PBE predicts that rhombohedral CdInAlO4 [R3m, no. 160] has a modulus of rigidity (Hill average) of 40.48 GPa, a Hill-averaged Young's modulus of 111.2 GPa, a C11 of 199.6 GPa, a C12 of 106.1 GPa and a C13 of 114.9 GPa.
PBEsol predicts that Pb2SeS [P4/mmm] has a modulus of rigidity (Hill average) of 30.16 GPa, a Hill-averaged Young's modulus of 76.17 GPa, an excess enthalpy over a mechanical mixture of Fm-3m PbSe and Fm-3m PbS of 13.05 meV/atom, a ν_VRH of 0.263, a longitudinal acoustic velocity (polycrystalline average) of 3.491 km s⁻¹ and a polycrystalline shear wave velocity of 1.980 km s⁻¹.
GFN1-xTB (tight binding) gives zinc-blende AlP [F-43m] a modulus of rigidity (Hill average) of 36.70 GPa, a Hill-averaged Young's modulus of 92.89 GPa, a C11 of 99.15 GPa, a C12 of 49.43 GPa, a C44 of 47.66 GPa and a ν_VRH of 0.265.
PET-MAD-S 1.6 (machine-learned potential) gives trigonal SnGe4C [P3m1, no. 156] a modulus of rigidity (Hill average) of 33.71 GPa, a Hill-averaged Young's modulus of 86.94 GPa, a C11 of 102.7 GPa, a C12 of 44.01 GPa, a C13 of 45.36 GPa and a C33 of 154.5 GPa.
MACE-MPA-0+D3(BJ) (machine-learned potential) gives rhombohedral InAlO3 [R3c, no. 161] a modulus of rigidity (Hill average) of 95.71 GPa, a Hill-averaged Young's modulus of 242.5 GPa, a C11 of 360.5 GPa, a C12 of 156.6 GPa, a C13 of 90.46 GPa and a C33 of 228.6 GPa.
PET-OMAD-S (machine-learned potential) gives monoclinic Ta4Nb2AsPC4 [Cm, no. 8] a modulus of rigidity (Hill average) of 72.30 GPa, a Hill-averaged Young's modulus of 194.8 GPa, a highest Γ-point phonon frequency of the simulation cell of 718.4 cm-1, an excess enthalpy over a mechanical mixture of Pm Ta2NbPC2 and Pm Ta2NbAsC2 of 4.863 meV/atom, a ν_VRH of 0.347 and a longitudinal acoustic velocity (polycrystalline average) of 5.411 km s⁻¹.
MACE-MPA-0 (machine-learned potential) predicts that orthorhombic Y4O4TeSe [Cmmm, no. 65] has a modulus of rigidity (Hill average) of 23.38 GPa, a Hill-averaged Young's modulus of 63.22 GPa, a highest Γ-point phonon frequency of the simulation cell of 556.4 cm-1, a ν_VRH of 0.352, a longitudinal acoustic velocity (polycrystalline average) of 4.279 km s⁻¹ and a polycrystalline shear wave velocity of 2.045 km s⁻¹.
PET-OMat-S+D3(BJ) (machine-learned potential) predicts that rhombohedral BiSbSeTe2 [R3m, no. 160] has a modulus of rigidity (Hill average) of 22.03 GPa, a Hill-averaged Young's modulus of 56.59 GPa, a C11 of 81.99 GPa, a C12 of 25.84 GPa, a C13 of 33.03 GPa and a C33 of 52.40 GPa.
PBEsol gives K5Sr2Sb3 [I4/mmm] a modulus of rigidity (Hill average) of 10.60 GPa, a Hill-averaged Young's modulus of 26.41 GPa, a C11 of 32.76 GPa, a C12 of 11.55 GPa, a C13 of 10.50 GPa and a C33 of 26.44 GPa.
MACE-MPA-0 (machine-learned potential) gives Fe6Ni2As3P [Pm] a modulus of rigidity (Hill average) of 42.22 GPa, a Hill-averaged Young's modulus of 114.6 GPa, a highest Γ-point phonon frequency of the simulation cell of 326.1 cm-1, an excess enthalpy over a mechanical mixture of Pmn21 Fe3NiP2 and Pmn21 Fe3NiAs2 of -6.518 meV/atom, a ν_VRH of 0.357 and a longitudinal acoustic velocity (polycrystalline average) of 4.870 km s⁻¹.
MACE-MPA-0 (machine-learned potential) predicts that trigonal Ba3ZrSn2O9 [P-3m1, no. 164] has a modulus of rigidity (Hill average) of 82.51 GPa, a Hill-averaged Young's modulus of 205.9 GPa, a highest Γ-point phonon frequency of the simulation cell of 710.6 cm-1, an excess enthalpy over a mechanical mixture of Pm-3m BaSnO3 and Pm-3m BaZrO3 of -14.39 meV/atom, a ν_VRH of 0.248 and a longitudinal acoustic velocity (polycrystalline average) of 6.118 km s⁻¹.
MACE-MPA-0 (machine-learned potential) gives orthorhombic TiWV2Ge8 [C222, no. 21] a modulus of rigidity (Hill average) of 102.4 GPa, a Hill-averaged Young's modulus of 251.1 GPa, a highest Γ-point phonon frequency of the simulation cell of 295.7 cm-1, an excess enthalpy over a mechanical mixture of F222 TiVGe4 and F222 WVGe4 of -3.913 meV/atom, a ν_VRH of 0.225 and a longitudinal acoustic velocity (polycrystalline average) of 5.883 km s⁻¹.
PET-OMAD-S (machine-learned potential) gives cubic Ru4AlGe3 [Im-3m, no. 229] a modulus of rigidity (Hill average) of 92.06 GPa, a Hill-averaged Young's modulus of 241.6 GPa, a highest Γ-point phonon frequency of the simulation cell of 315.4 cm-1, an excess enthalpy over a mechanical mixture of Pm-3m RuGe and Pm-3m RuAl of -42.33 meV/atom, a ν_VRH of 0.312 and a longitudinal acoustic velocity (polycrystalline average) of 5.769 km s⁻¹.
PET-OMAD-S (machine-learned potential) predicts that orthorhombic TiVW2N2 [Imm2, no. 44] has a modulus of rigidity (Hill average) of 118.3 GPa, a Hill-averaged Young's modulus of 308.7 GPa, a ν_VRH of 0.304, a longitudinal acoustic velocity (polycrystalline average) of 5.924 km s⁻¹, a polycrystalline shear wave velocity of 3.141 km s⁻¹ and an elastic Debye temperature θ_D of 464.2 K.
MACE-MPA-0 (machine-learned potential) gives Nb3W5 [Im-3m] a modulus of rigidity (Hill average) of 109.2 GPa, a Hill-averaged Young's modulus of 292.5 GPa, a C11 of 511.4 GPa, a C12 of 198.0 GPa, a C44 of 85.54 GPa and a highest Γ-point phonon frequency of the simulation cell of 245.1 cm-1.
PET-OMAD-S (machine-learned potential) gives hexagonal HfMoN2 [P-6m2, no. 187] a modulus of rigidity (Hill average) of 71.56 GPa, a Hill-averaged Young's modulus of 195.3 GPa, a C11 of 338.1 GPa, a C12 of 240.0 GPa, a C13 of 119.0 GPa and a C33 of 533.8 GPa.